Computed values

gas-phase electron-impact dissociative ionization SiHClBrI + e⁻ → Cl⁺ + SiHBrI + 2e⁻
functional: PBE0-D3(BJ)//ωB97X-D3(BJ)
remark: not checked against measurements
minimum energy thermochemically required for the reaction at 0 K: 17.40 eV

bare Mo(110), ordered monolayer of the carboxylic acid C7H6O2 (R-COOH → RCOO* + ½ H2, R = phenyl), 4.09 molecules per nm², 2 per cell
functional: rev-vdW-DF2
remark: this kind of calculation missed its lab check; a carboxylate has bent over, and binds through its carbon too
adlayer thickness from the outermost atom of the uncoated surface to that of the adsorbates, disregarding hydrogen: 5.8 Å

gaseous Mn(OH), name: hydroxomanganese
functional: ωB97M-V//ωB97X-D3(BJ)
Mn 4s character of the excess-electron orbital in the relaxed anion: 80 %
Mn 3d character of the excess-electron orbital in the relaxed anion: 6 %
proportion of the added electron's orbital lying outside the occupied shells of the free atoms at the optimized anion geometry: 11 %
√⟨r²⟩ of the excess-electron orbital at the anion's equilibrium structure: 2.4 Å

wurtzite AlN alloyed with Gd at 33.3% of the cation sites, (0001) film, +1% biaxial strain, one Al<sub>32</sub>Gd<sub>16</sub>N<sub>48</sub> SQS, lowest-barrier unconstrained switching path found, 48 f.u.
functional: PBEsol
remark: not checked against measurements
ferroelectric switching barrier: 32.0 meV per formula unit